Simulation summary

Within r2SCAN molecular dynamics, one impact of a neutral 8 eV He atom on bare W(100) (incident along the normal, on a line that passes 0.77 Å from W at the top and 1.23 Å from W 1.5 Å below the top, slab at 0 K, depths below the host's highest atom, negative above it) (remark: one trajectory, not a mean) is found to have a potential energy gained by the system at time 0.7 fs of 0.03 eV, a potential energy gained by the system at time 4 fs of 0.12 eV, a potential energy gained by the system at time 7.3 fs of 0.32 eV, a potential energy gained by the system at time 10.8 fs of 1.21 eV, a potential energy gained by the system at time 14.6 fs of 6.01 eV and a potential energy gained by the system at time 16 fs of 4.40 eV. Within r2SCAN molecular dynamics, one impact of a neutral 4 eV Xe atom on adsorbate-free Pt(111) (target at 0 K, bombarded at 45° to the normal, line of incidence 1.37 and 0.74 Å from two Pt atoms in the top surface plane, depth zero at the highest host atom, negative on the vacuum side) (remark: one trajectory, not a mean) is found to have a potential energy gained by the system at time 1.3 fs of -0.06 eV, a potential energy gained by the system at time 27.2 fs of -0.09 eV, a potential energy gained by the system at time 53.7 fs of -0.11 eV, a potential energy gained by the system at time 80.2 fs of -0.03 eV, a potential energy gained by the system at time 107.3 fs of 0.27 eV and a potential energy gained by the system at time 136.3 fs of 1.44 eV. Within r2SCAN molecular dynamics, one impact of a neutral 25 eV Cl atom on p(2×2)-reconstructed clean Si(100) with buckled dimers (θ_i = 0° from the normal, aim point 0.1 Å off the topmost Si, impact parameter b = 0.10 Å (top Si) and 1.82 Å (Si, 1.4 Å deep), T_slab = 0 K, depth = 0 at the topmost host atom, positive downward) (remark: one trajectory, not a mean) is found to have a potential energy gained by the system at time 64.4 fs of 10.60 eV, a potential energy gained by the system at time 93.5 fs of 13.88 eV, a potential energy gained by the system at time 169.3 fs of 15.37 eV, a potential energy gained by the system at time 253.2 fs of 12.21 eV, a potential energy gained by the system at time 295.9 fs of 11.07 eV and a potential energy gained by the system at time 379.3 fs of 11.68 eV. One impact of a neutral 25 eV Cl atom on monoclinic-phase HfO2(-111) without adsorbates (projectile launched perpendicular to the surface, aimed to miss oxygen 1.2 Å deep by 0.80 Å and hafnium 1.2 Å deep by 1.59 Å, 0 K substrate, depths taken from the highest host atom, negative above it) was studied in r2SCAN molecular dynamics (remark: one trajectory, not a mean), where its potential energy gained by the system at time 31.2 fs equals 12.62 eV, its potential energy gained by the system at time 40.4 fs equals 8.19 eV, its potential energy gained by the system at time 90.2 fs equals 13.35 eV, its potential energy gained by the system at time 116.6 fs equals 14.00 eV, its potential energy gained by the system at time 140.2 fs equals 12.83 eV and its potential energy gained by the system at time 203.8 fs equals 11.97 eV. One impact of a neutral 5 eV Ar atom on (0001) plane of graphite (target at 0 K, bombarded at 60° to the normal, line of incidence 1.79 and 1.37 Å from two C atoms in the top surface plane, depth zero at the highest host atom, negative on the vacuum side) was studied in r2SCAN molecular dynamics (remark: the total energy wasn't well conserved; one trajectory, not a mean), where its potential energy gained by the system at time 72.8 fs equals 0.97 eV, its potential energy gained by the system at time 88.4 fs equals 0.89 eV, its potential energy gained by the system at time 119.6 fs equals 0.66 eV, its potential energy gained by the system at time 135.2 fs equals 0.60 eV, its potential energy gained by the system at time 150.7 fs equals 0.64 eV and its potential energy gained by the system at time 181.9 fs equals 0.27 eV. One impact of a neutral 5 eV H atom on Si3N4 (amorphous, rearranged, with NH2 and NH) (projectile launched perpendicular to the surface, aimed to miss nitrogen 4.2 Å deep by 1.12 Å and silicon 5.2 Å deep by 0.41 Å, 0 K substrate, depths taken from the highest host atom, negative above it) was studied in r2SCAN molecular dynamics (remark: the total energy wasn't well conserved; one trajectory, not a mean; a learned potential made the glass), where its potential energy gained by the system at time 0.3 fs equals -0.02 eV, its potential energy gained by the system at time 2.3 fs equals -0.03 eV, its potential energy gained by the system at time 4.4 fs equals -0.03 eV, its potential energy gained by the system at time 6.4 fs equals -0.04 eV, its potential energy gained by the system at time 8.4 fs equals -0.05 eV and its potential energy gained by the system at time 10.4 fs equals -0.06 eV. The recoil ejection of SiF from the surface of Si0.5Ge0.5(100)-(2×1), with one H on each dimer atom, then modified (H replaced by F: 3.3 per nm²) (single trajectory, recoil energy 7.502 eV, whole SiF group kicked along the outward surface normal, 3 Si–Ge bonds to the surface, group's Si atom 1.52 Å below the topmost atom, 1.22 nm² cell, 0 K) was studied in r2SCAN molecular dynamics, where its potential energy gained by the system at time 107.8 fs equals 5.70 eV, its potential energy gained by the system at time 134.8 fs equals 5.99 eV and its potential energy gained by the system at time 166.3 fs equals 6.13 eV. Within r2SCAN molecular dynamics, one impact of a neutral 25 eV Ar atom on adsorbate-free Mo(110) (θ = 0° from the surface normal, impact parameters b_1 = 1.56 Å and b_2 = 1.68 Å (both top-layer Mo), T_slab = 0 K, depth = 0 at the topmost host atom, negative above) (remark: one trajectory, not a mean) is found to have a potential energy gained by the system at time 493.4 fs of 8.10 eV. Within r2SCAN molecular dynamics, the recoil ejection of MoO6S from the surface of monolayer of MoS2, then modified (added O: 5.7 per nm²) (kick along the outward normal to the group MoO6S as a whole, which has 1 Mo-O bond to the surface and whose Mo lies 2.66 Å below the highest atom, 1.40 nm² cell at 0 K, one trajectory after a recoil of 2.389 eV) (remark: may be off, as the trajectory didn't conserve energy well) is found to have a potential energy gained by the system at time 38.04 fs of 0.72 eV, a potential energy gained by the system at time 92.04 fs of 1.41 eV and a potential energy gained by the system at time 170.04 fs of 1.64 eV. The recoil ejection of H from the surface of initially bare Cu(111), then modified (added H: 6.1 per nm²) (kick along the outward normal to the H atom, which has 3 H-Cu bonds to the surface and is outermost, 0.66 nm² cell at 0 K, one trajectory after a recoil of 2.816 eV) was studied in r2SCAN molecular dynamics, where its potential energy gained by the system at time 2.39 fs equals 0.54 eV, its potential energy gained by the system at time 5.28 fs equals 1.56 eV, its potential energy gained by the system at time 9.55 fs equals 2.33 eV and its potential energy gained by the system at time 14.9 fs equals 2.57 eV.